DFT results

Task: estimate the HSE06 result for the (10-10) surface of Zr3CuAl3Si2 (space group P-62m) (11.6 Å film).
Answer: work function 3.50 eV

Task: estimate the r²SCAN result for a neutral O interstitial in In₅GaP₄As₂ (space group P3m1, no. 156) (supercell of 36 atoms).
Answer: largest shift of a host atom 0.582 Å

Q: What does HSE12 give for the body-centered cubic V (111) surface (film 3.4 angstroms in thickness) (remark: doubtful)?
A: The work function is 4.09 eV.
In experiments on V (Im-3m), the work function is 4.12 eV (thermionic).

Q: What does r2SCAN+SOC give for the Ta₂AuAl (100) surface (space group I4/mmm, no. 139) (film 5.8 angstroms in thickness) (remark: doubtful: it includes the strain energy of another functional's geometry)?
A: The surface energy is 2.42 J/m².

Task: estimate the r²SCAN result for Ag-site vanadium in Ag₂O₃ (space group Fdd2, no. 43) (1 of 12 replaced).
Answer: lattice constant a 10.50 Å, lattice constant b 12.98 Å, lattice constant c 3.648 Å, mean distance from the doped site to its 4 nearest neighbours 1.853 Å and change in volume per atom -0.666 %

Q: What does PBEsol give for the Fe₃PtNi₂ (100) surface (space group Pmma, no. 51) (film 7.3 angstroms in thickness)?
A: The density of states within about 0.2 eV of the Fermi level is 0.993 states/eV per atom, the spin polarisation near the Fermi level is -65.58 % and the largest spin moment on one atom is 3.037 μB.

Task: estimate the r2SCAN+D3(BJ)+SOC result for the Ba₂CdB₂O₆ (100) surface (space group C2/m, no. 12) (film 8.5 angstroms in thickness).
Answer: electron affinity 1.11 eV

Q: What does PBEsol give for Ti₂TaSb (space group P4/mmm, no. 123)?
A: The volume is 17.5 Å³ per atom.

Q: What does WC give for NaFeAlH6 (space group P312)?
A: The calculated widest gap near the Fermi level is 1.125 eV and the calculated gap between filled and empty levels is 1.125 eV.

Task: estimate the LDA result for the Ca₂MoO₅ (100) surface (space group C2, no. 5) (film 8.6 angstroms in thickness).
Answer: calculated band gap 2.85 eV

Q: What does PET-MAD-S 1.6 (machine-learned potential) give for BaMg₂PtAu (space group I4mm, no. 107) (remark: without LO-TO splitting)?
A: The top optical phonon is 267 cm⁻¹.

Task: estimate the PBEsol+U result for the NaCuF₃ (001) surface (space group Pnma, no. 62) (film 10.7 angstroms in thickness) (remark: doubtful: the run may have ended in a false, metastable or unconverged electronic or spin state).
Answer: work function 5.96 eV

Q: What does PBEsol give for the NbAu₂Zn₃ (101) surface (space group P4/mmm, no. 123) (film 8.3 angstroms in thickness)?
A: The surface energy is 1.49 J/m².

Q: What does r2SCAN+SOC give for Pb substituting for In (9-fold site) in CoAuIn3 (space group P3m1) (1 in 18) (remark: doubtful: it includes the strain energy of another functional's geometry)?
A: The substitution energy is 0.95 eV.

Task: estimate the MGGAC result for the (110) surface of MoFe2Al (space group Fm-3m) (10.2 Å film) (remark: not the ground state; doubtful).
Answer: work function 4.65 eV

Q: What does r²SCAN give for a neutral Sb vacancy in BaOs4Sb12 (space group Im-3) (34-atom cell)?
A: The mean outward shift of the defect site's first shell of neighbours is 0.199 Å and the largest shift of a host atom is 0.270 Å.